{"formula": "BeSc2P2S", "sg": "P-6m2", "xc": "PET-OMat-S (machine-learned potential)", "lowest q = 0 optical phonon frequency ν_opt (minus sign if imaginary) [1/cm]": 47.37}
{"formula": "Ti2NbHfSi4", "sg": "Pmm2", "case": "on the lattice of Ti2NbVSi4", "xc": "TPSS", "calculated VBM–CBM gap [eV]": 0.00}
{"formula": "SnPbSe2", "sg": "R-3m", "case": "-3.6% biaxial strain in the (10-10) plane, other dimensions held", "xc": "PET-MAD-S 1.6 (machine-learned potential)", "remark": "without LO-TO splitting", "highest optical phonon frequency at Γ [1/cm]": 150}
{"formula": "Mg4InSb", "sg": "R-3m, rhombohedral", "xc": "PET-OMAD-S (machine-learned potential)", "formation energy per atom [eV per atom]": -0.18}
{"formula": "Fe4Co3Ni", "sg": "Pmm2, orthorhombic", "case": "-1% biaxial strain in the (010) plane", "xc": "SevenNet-l3i5 (machine-learned potential)", "average volume per atom [Å3/atom]": 10.9}
{"formula": "MgZnSn2O6", "sg": "Cm, monoclinic", "xc": "PW91", "electron effective mass m* [m_e]": 0.25}
{"formula": "ZrSnC2", "sg": "P-4m2, tetragonal", "xc": "MACE-MPA-0 (machine-learned potential)", "remark": "without LO-TO splitting", "highest optical phonon frequency at Γ [1/cm]": 523}
{"formula": "NbPt2S2Te4", "sg": "P3m1, trigonal", "case": "-1% biaxial strain in the (0001) plane", "xc": "PBEsol", "calculated VBM–CBM gap [eV]": 0.00}